First-principles data

ordered Mg0.5Zn0.5Se (#115), silicon dopant on a magnesium site (Si_Mg), chemically ordered alloy / G0W0@r2SCAN + r2SCAN+rVV10 relaxation energies (remark: the host's gap may be too narrow; not converged with the cell's size; not checked against measurements) / transition level above valence band (+2/0) 2.29 eV
gaseous InMe3(PMe3), name: trimethyl(trimethylphosphine)indium / G0W0@ωB97X-D3(BJ)//ωB97X-D3(BJ) (remark: not checked against measurements) / binding energy of occupied level 2 (counted from the highest, with levels of like energy grouped) 9.1 eV / binding energy of occupied level 3 (counted from the highest, with levels of like energy grouped) 12.7 eV / binding energy of occupied level 4 (counted from the highest, with levels of like energy grouped) 12.8 eV / binding energy of occupied level 5 (counted from the highest, with levels of like energy grouped) 13.0 eV / binding energy of occupied level 6 (counted from the highest, with levels of like energy grouped) 14.4 eV / binding energy of occupied level 7 (counted from the highest, with levels of like energy grouped) 14.9 eV
Cu_Si substitutional defect at the coincidence-site interface of tetragonal-phase WSi2(110) and Ta-terminated WC-structured TaN(0001), A = 0.71 nm² per solute, coincidence lattice of 4:9 surface meshes, azimuthal rotation 0.2°, TaN strained by 3.1% and 2.3% / DFT-r2SCAN (remark: this method missed its lab check; an idealized interface, with no sites tried inside the TaN; the host has moments that may be an artifact; the conductor would break within itself first) / Rice-Wang change in the work of separation per solute atom (negative if embrittling) (solute on the WSi2 fracture surface) 0.20 eV / change in the work of separation per area (solute on the WSi2 fracture surface) 0.05 J/m²
amorphous SiO2 layer between (0001)-oriented ruthenium electrodes with an additional 1.1 oxygen atoms per square nanometre, O atom (bonded to 1 Si at 1.60 Å and 1 Ti at 1.85 Å with an angle of 140°; bonded to the added Ti; 3.4 Å into the amorphous SiO2 from the electrode's outer plane) at Ti on Si's site (2.6 Å into the amorphous SiO2 from the electrode's outer plane) in a stack / PBEsol ΔSCF on r2SCAN geometries (remark: atoms' shifts narrowly missed their lab check; one small model of the interface) / core-level O 1s binding-energy shift (relative to the same atom without the defect) -1.31 eV / initial-state part of the O 1s shift (relative to the same atom without the defect) -0.47 eV / final-state (screening) part of the O 1s shift (relative to the same atom without the defect) -0.84 eV
gaseous ZnEt2(NH3), name: amminediethylzinc / G0W0@ωB97X-D3(BJ)//ωB97X-D3(BJ) (remark: not checked against measurements) / binding energy of occupied level 14 (counted from the highest, with levels of like energy grouped) 15.5 eV / binding energy of occupied level 15 (counted from the highest, with levels of like energy grouped) 17.6 eV / binding energy of occupied level 16 (counted from the highest, with levels of like energy grouped) 19.3 eV / binding energy of occupied level 17 (counted from the highest, with levels of like energy grouped) 23.2 eV / binding energy of occupied level 18 (counted from the highest, with levels of like energy grouped) 28.6 eV
heavily Sn-doped InAlP2 (P-4m2) with 6.25% substitution on the Al sublattice (6.8×10²⁰ cm⁻³), ordered alloy supercell, periodic charge-neutral doping, pristine r2SCAN lattice constants, SOC not included / TASK on r2SCAN geometries (remark: not checked against measurements; one dopant per cell can't show mixed charge states) / number of free carriers per dopant in the host's bands 0.00
bare NiAl(110), ordered monolayer of the thiol C11H24S (R-SH → RS* + ½ H2, R = undecyl), 3.46 molecules per nm², 2 per cell / optB88-vdW on rev-vdW-DF2 geometries (remark: this kind of calculation missed its lab check; such changes were mostly too negative; noisy by about 0.05 eV) / change in work function on coating -1.03 eV
single Nb atom adsorbed at a close-packed step of Pt(100) / r2SCAN+rVV10 (remark: this method missed its lab check on metal adatoms; the adatom is metastable, as it's lower once it enters or rearranges the surface; the program warned about an electronic state) / adsorption energy at the step's foot, from the free atom (negative if bound) -8.601 eV
AlN(10-10) (clean surface), F atom (bonded to B, and to Al of the surface; one of 2 alike) of intact adsorbed BF3, areal coverage of 1.08 per square nanometer / r2SCAN on r2SCAN+rVV10 geometries (remark: at best metastable, as a reacted form is lower; a bond of the surface opens) / Bader charge of F (ground state) -0.87 e / Bader charge of F (with the core hole, counting its charge) -0.06 e / adsorbate's gain of Bader electrons with the core hole (which overstates the charge transfer) 0.18
single Pb adatom on bare Ti-terminated TiN(111) / transition-state theory on r2SCAN+rVV10 with rev-vdW-DF2's prefactor (remark: this method missed its lab check on barriers; the program warned about an electronic state; the slab's magnetism may be an artefact; only a scale, as the barrier is under 3 kT) / rate per path of hopping in the easiest direction (25 °C) 7.1e+10 s⁻¹ / rate per path of hopping in the easiest direction (100 °C) 1.2e+11 s⁻¹ / rate per path of hopping in the easiest direction (250 °C) 2.2e+11 s⁻¹ / rate per path of hopping in the easiest direction (400 °C) 3e+11 s⁻¹
ZrSi2 (zirconium disilicide) (#63), Pd_i diffusion, unit cell chosen so that c < a < b / RPBE on r2SCAN geometries (remark: not checked against measurements) / migration barrier (within the (010) plane) 2.29 eV / upper bound on the migration barrier (in all three dimensions) 4.74 eV / solution energy at the highest saddle (against bulk Pd) 2.22 eV
rutile GeO2 (P42/mnm), Hg on Ge's site, net spin 2 μB at charge 0 and 1 μB at charge -1 / DFT-r2SCAN (remark: from an extrapolated curve; such barriers missed their lab check, and real ones can be far lower) / classical capture barrier from the configuration-coordinate curves (electron capture at charge 0) 0.15 eV